{"formula": "trigonal HfZr₂VN₄", "sg": "P3m1", "xc": "DFT (r2SCAN)", "computed band gap [eV]": 0.0}
{"formula": "C54 TiSi2", "sg": "Fddd", "xc": "r²SCAN+rVV10", "computed band gap [eV]": 0.0, "measured": "band gap = 0 eV (face-centred orthorhombic, a metal, no gap)"}
{"formula": "triclinic Mg₃BeP₂N₆", "sg": "P1", "xc": "hybrid DFT (HSE06)", "computed band gap [eV]": 5.6}
{"formula": "tetragonal indium bismuthide (InBi)", "sg": "P4/nmm", "case": "+2.4% biaxial strain in the (001) plane, other dimensions held", "xc": "DFT-PBEsol", "computed band gap [eV]": 0.0}
{"formula": "orthorhombic MgCd₂SSe₂", "sg": "Cmc2₁", "xc": "DD-r²SCANH", "computed band gap [eV]": 3.0}
{"formula": "NaAgF6", "sg": "R-3", "xc": "hybrid DFT (HSE06)", "computed band gap [eV]": 3.6}
{"formula": "cubic Ba₄Zr₃PbO₁₂", "sg": "Im3̄m", "case": "+0.8% uniaxial strain along [111]", "xc": "r²SCANh", "computed band gap [eV]": 3.7}
{"formula": "monoclinic MgSc₂In₃", "sg": "P2/m", "xc": "hybrid DFT (HSE06)", "computed band gap [eV]": 0.0}